DFT results

Formula	Symmetry	Functional	Result
CoTeS	P3m1, trigonal	r2SCAN+rVV10	cell parameter a 3.472 Å; c 5.399 Å; density 6.439 g/cm3; mean nearest-neighbour distance 2.342 Å; mean spacing of neighbouring layers 5.399 Å
TiCu$_{7}$Al$_{5}$	C2, monoclinic	LDA	density of states N(E) averaged over approximately E$_{F}$ ± 0.4 eV 0.375 states/eV per atom